Calculations on AgIn<sub>2</sub>PSe<sub>2</sub> (space group I-4m2) with r²SCAN + spin-orbit coupling (remark: The undoped crystal's own electrons and holes change the coefficient by 10 μV/K or more up to 10¹⁹ per cm³ at 600 K and up to 10¹⁹ at 900 K, and the second set's often at heavier doping and lower temperature too. Those values, of which some even have their sign reversed, hang on the gap, and on giving electrons and holes the same relaxation time. r2SCAN usually makes a gap too narrow. HSE06 gives these bands a gap of 0.81 eV) yield an intrinsic conductivity normalised by the relaxation time τ at 300 K of 0.0020 ×10¹⁸ per Ω m s, an intrinsic conductivity normalised by the relaxation time τ at 600 K of 0.16 ×10¹⁸ per Ω m s and an intrinsic conductivity normalised by the relaxation time τ at 900 K of 0.81 ×10¹⁸ per Ω m s.